First-principles data

According to r²SCAN, tetragonal SnFeMn₆N₂ (P4/mmm, no. 123) has an interband ε2 (3 eV) of 13 and an interband ε2 (5 eV) of 8.2.